Computed values

Crystal, Symmetry, Functional, Calculated density [g cm⁻³], ΔE vs. competing phases [meV per atom], Cohesive energy [eV/atom], Total density of states (TDOS) at EF [per eV per atom]
BaCr5Te2Se6, "C2/m, monoclinic", r2SCAN meta-GGA, 5.81, 33, 3.74, 0.40